diamond (C), substitutional tin atom
functional: DD-RSH-CAM
d$_{NN}$(Sn–C) at q = +1: 1.87 Å
tin displacement from the lattice site in the +1 charge state: 0.01 Å